Formula & Space group & Functional & Remark & Net moment [μB/atom] \\
\hline
CoFe$_{2}$Se$_{2}$Te & Pmmn & r²SCAN & - & 0.0 \\
AcBiO$_{4}$ & Cmcm & HSE06 & - & 0.0 \\
GaHg$_{2}$ITe$_{3}$ & Pmn2$_{1}$ & r2SCAN+rVV10 & - & 0.0 \\
CoGa$_{3}$ & P4$_{2}$/mnm & r²SCAN & - & 0.0 \\
Ga4Al5BiSb6As2 & P1 & r2SCANh & - & 0.0 \\
Ti4NbN5 & I4/m & r²SCAN & - & 0.0 \\
AgAuNa$_{2}$S$_{2}$ & C2/m & r2SCANh & - & 0.0 \\
Ba$_{2}$GaN$_{2}$ & I4/mmm & optB86b-vdW & - & 0.0 \\
GeMo$_{6}$Ru & Pm$\bar{3}$ & r²SCAN & the magnetic order is undecided & 0.1 \\
TcRu & Pmma & r²SCAN & - & 0.0 \\
MgTi2N3 & C2/m & PBEsol & - & 0.0 \\
Cl$_{4}$CsGa$_{2}$LiS$_{2}$ & P1 & HSE06 & - & 0.0 \\
NSbSeSr$_{4}$ & I4mm & HSE06 & - & 0.0 \\
chalcopyrite zinc germanium arsenide & I$\bar{4}$2d & r2SCAN+rVV10 & - & 0.0 \\
NiP$_{2}$Zr$_{2}$ & P6$_{3}$/mmc & r²SCAN & - & 0.0 \\
Sb3BO6 & P21 & HSE06 & - & 0.0 \\
Al$_{2}$PtTe$_{7}$V$_{2}$ & P3m1 & r2SCAN+D4 & - & 0.0 \\
B$_{4}$C$_{3}$HfTi$_{4}$ & P$\bar{3}$m1 & r²SCAN & - & 0.0 \\
La4ScGaAl2O12 & R-3 & r²SCAN & - & 0.0 \\
In$_{2}$OSc$_{6}$ & Fm$\bar{3}$m & r²SCAN & - & 0.4 \\
Ag$_{4}$Al$_{3}$As$_{8}$InK$_{8}$ & Pccm & r2SCAN+rVV10 & - & 0.0 \\
Sr2Mn2OSe2F2 & I4/mmm & r²SCAN & - & 0.0 \\
MnSi(BO3)2 & R-3 & r2SCAN+U & - & 0.0 \\
Ba$_{4}$Bi$_{2}$NbO$_{12}$Y & P2/m & r²SCAN & - & 0.0 \\